Calculations on WSiC2 (P3m1) with PET-OMat-S (machine-learned potential) yield a Hill shear modulus of 72.88 GPa, a Young's modulus (Voigt–Reuss–Hill average) of 196.9 GPa, an elastic stiffness c11 of 339.2 GPa, an elastic stiffness c12 of 141.1 GPa, an elastic stiffness c13 of 142.1 GPa and an elastic stiffness c33 of 469.7 GPa. Calculations on ordered GaP₀.₅As₀.₅ (Cm, monoclinic) (lattice fixed to that of In₂PAs) with DFT (PBE) (remark: doubtful) yield a Hill shear modulus of 28.97 GPa, a Young's modulus (Voigt–Reuss–Hill average) of 55.92 GPa, a Poisson's ratio (Hill) of -0.035, a longitudinal acoustic velocity (polycrystalline average) of 3.924 km/s, a shear sound speed (polycrystalline) of 2.821 km/s and a Debye temperature derived from elastic moduli of 299.2 K. Calculations on FeIr₆Pt (P4/mmm, tetragonal) with MACE-MPA-0 (machine-learned potential) yield a Hill shear modulus of 180.3 GPa, a Young's modulus (Voigt–Reuss–Hill average) of 460.3 GPa, an elastic stiffness c11 of 533.8 GPa, an elastic stiffness c12 of 256.2 GPa, an elastic stiffness c13 of 244.5 GPa and an elastic stiffness c33 of 531.1 GPa. With PET-OMAD-S (machine-learned potential), we obtain for Y2InN3 (I4/mmm) a Hill shear modulus of 103.7 GPa, a Young's modulus (Voigt–Reuss–Hill average) of 255.3 GPa, an elastic stiffness c11 of 293.7 GPa, an elastic stiffness c12 of 73.33 GPa, an elastic stiffness c13 of 99.52 GPa and an elastic stiffness c33 of 293.6 GPa. With PET-MAD-S 1.6 (machine-learned potential), we obtain for MgBe4SSe4 (Imm2) a Hill shear modulus of 43.54 GPa, a Young's modulus (Voigt–Reuss–Hill average) of 108.8 GPa, a Poisson's ratio (Hill) of 0.249, a longitudinal acoustic velocity (polycrystalline average) of 5.921 km/s, a shear sound speed (polycrystalline) of 3.421 km/s and a Debye temperature derived from elastic moduli of 429.7 K. Calculations on V₄C (Pm3̄m, cubic) with PET-MAD-S 1.6 (machine-learned potential) yield a Hill shear modulus of 16.71 GPa, a Young's modulus (Voigt–Reuss–Hill average) of 48.77 GPa, an elastic stiffness c11 of 247.7 GPa, an elastic stiffness c12 of 173.6 GPa, an elastic stiffness c44 of 9.16 GPa and a Poisson's ratio (Hill) of 0.459. With DFT (PBEsol), we obtain for InAlN2 (P3m1) a Hill shear modulus of 75.37 GPa, a Young's modulus (Voigt–Reuss–Hill average) of 195.7 GPa, an elastic stiffness c11 of 262.3 GPa, an elastic stiffness c12 of 109.5 GPa and an elastic stiffness c13 of 96.63 GPa. Calculations on galena (PbS) (Fm3̄m, cubic) with DFT (LDA) yield a Hill shear modulus of 34.93 GPa, a Young's modulus (Voigt–Reuss–Hill average) of 88.99 GPa, an elastic stiffness c11 of 164.7 GPa, an elastic stiffness c12 of 16.00 GPa, an elastic stiffness c44 of 19.91 GPa and a Poisson's ratio (Hill) of 0.274. As measured, it has a shear modulus of 32.6 GPa (galena, isotropic mean value for mineral), a Young's modulus of 71.5 GPa (galena), a C11 of 127 GPa (galena, single crystal, 298 K), a C12 of 29.8 GPa (galena, single crystal, 298 K), a C44 of 24.8 GPa (galena, single crystal, 298 K) and a Poisson's ratio of 0.28 (300 K, ultrasonic pulse-echo). With PET-OMat-S (machine-learned potential), we obtain for W₇Ta (P4̄m2, tetragonal) a Hill shear modulus of 117.1 GPa, a Young's modulus (Voigt–Reuss–Hill average) of 307.5 GPa, an elastic stiffness c11 of 526.5 GPa, an elastic stiffness c12 of 148.2 GPa, an elastic stiffness c13 of 150.6 GPa and an elastic stiffness c33 of 508.5 GPa. Calculations on Al4PAs3 (P-43m) with GFN1-xTB (tight binding) yield a Hill shear modulus of 30.48 GPa, a Young's modulus (Voigt–Reuss–Hill average) of 79.74 GPa, an elastic stiffness c11 of 95.45 GPa, an elastic stiffness c12 of 56.21 GPa, an elastic stiffness c44 of 40.95 GPa and a Poisson's ratio (Hill) of 0.308. With DFT (r2SCAN), we obtain for calcite-type GaBO₃ a Hill shear modulus of 117.1 GPa, a Young's modulus (Voigt–Reuss–Hill average) of 297.4 GPa, an elastic stiffness c11 of 457.3 GPa, an elastic stiffness c12 of 166.5 GPa and an elastic stiffness c13 of 112.6 GPa. Calculations on TaW4Ti3 (Cmmm) with EAM (force field) yield a Hill shear modulus of 82.71 GPa, a Young's modulus (Voigt–Reuss–Hill average) of 216.5 GPa, a Poisson's ratio (Hill) of 0.309, a longitudinal acoustic velocity (polycrystalline average) of 4.772 km/s, a shear sound speed (polycrystalline) of 2.510 km/s and a Debye temperature derived from elastic moduli of 326.6 K. Calculations on GaAl₂N₃ (I4̄m2, tetragonal) with PBE+D3(BJ) yield a Hill shear modulus of 114.9 GPa, a Young's modulus (Voigt–Reuss–Hill average) of 287.1 GPa, an elastic stiffness c11 of 379.6 GPa, an elastic stiffness c12 of 47.14 GPa and an elastic stiffness c13 of 148.0 GPa. Calculations on ScBi₂SbS₆ (R3m, rhombohedral) with PET-OMAD-S+D3(BJ) (machine-learned potential) yield a Hill shear modulus of 25.20 GPa, a Young's modulus (Voigt–Reuss–Hill average) of 63.94 GPa, an elastic stiffness c11 of 90.62 GPa, an elastic stiffness c12 of 31.21 GPa, an elastic stiffness c13 of 28.65 GPa and an elastic stiffness c33 of 63.46 GPa. With PET-MAD-S 1.6 (machine-learned potential), we obtain for InAl₂Sb₃ (P3m1, trigonal) a Hill shear modulus of 23.68 GPa, a Young's modulus (Voigt–Reuss–Hill average) of 60.98 GPa, an elastic stiffness c11 of 84.12 GPa, an elastic stiffness c12 of 31.93 GPa, an elastic stiffness c13 of 26.50 GPa and an elastic stiffness c33 of 92.48 GPa. Calculations on ordered In₀.₇₅Ga₀.₂₅Se₀.₇₅S₀.₂₅ (P3m1, trigonal) with SevenNet-0+D3(BJ) (machine-learned potential) yield a Hill shear modulus of 14.22 GPa, a Young's modulus (Voigt–Reuss–Hill average) of 37.40 GPa, an elastic stiffness c11 of 71.54 GPa, an elastic stiffness c12 of 32.54 GPa, an elastic stiffness c13 of 15.07 GPa and an elastic stiffness c33 of 47.55 GPa.